According to SCAN, Co5Ir [No. 123] has a DOS within ~0.2 eV of E_F of 0.825 states/eV per atom, a spin polarisation near the Fermi level of -26.78 % and a max. atomic spin moment m_s of 1.856 μ_B. At the DFT (LDA) level, MnIrO4 [No. 26] shows a net magnetization of 0.39 Bohr magnetons per atom. According to PET-OMat-S (machine-learned potential), Au5Al3 [No. 65] (remark: doubtful: it relaxed to a cell whose proportions differ from the given one's by over 8%) has a bulk modulus B_0 of 118 GPa. At the DFT-PBEsol level, NaCrS2 [No. 164] shows a theoretical bandgap of 0.88 eV.